DFT results

[BEEF-vdW] ordered ScIn₀.₈Ga₀.₂ (space group P4/mmm): near-Fermi-level density of states (DOS, window half-width ≈ 0.4 eV) = 0.871 states/eV per atom
[DFT (LDA)] CdHg3SeTe3 (space group R3m), Br substituting for Se, 1 in 4: computed energy separation between the highest filled and lowest empty states = 0.000 eV
[DFT-r2SCAN] AgCuFe₂O₄ (space group P6̄m2), neutral silver antisite on the iron site, 32-atom host supercell (remark: doubtful: the moment doesn't fit the electron count, so bands are partly filled on this k-mesh): cell spin magnetic moment = 34.67 μ_B, maximum spin magnetic moment on a single atom = 4.048 μ_B
[DFT-r2SCAN] Zr6GeSb2 (space group P31m), neutral Sb vacancy, 27-atom cell: average outward movement of the atoms coordinating the defect site = -0.031 angstrom, maximum atomic displacement in the host lattice = 0.229 angstrom
[DFT-r2SCAN] Au₂Sn₃ (space group R3̄c): near-Fermi-level density of states (DOS, window half-width ≈ 0.2 eV) = 0.402 states/eV per atom
[DFT (LDA)] BaSrCoWO₆ (space group F4̄3m) (remark: not the ground state): near-Fermi-level density of states (DOS, window half-width ≈ 0.4 eV) = 0.342 states/eV per atom, electron spin polarization in an energy window around EF = -88.67 %, maximum spin magnetic moment on a single atom = 2.532 μ_B
[DFT-HSE06] Ni₇Al₃ (space group C2/m), (010) face, film thickness 3.6 Å (remark: doubtful: it includes the strain energy of another functional's geometry): surface energy γ = 2.21 J m-2
[DFT-r2SCAN] Fe₄Al₃B₂ (space group P4/mmm), zinc substituting for aluminum (next to 2 Al, 4 B and 8 Fe), 1 out of 12: near-Fermi-level density of states (DOS, window half-width ≈ 0.4 eV) = 0.535 states/eV per atom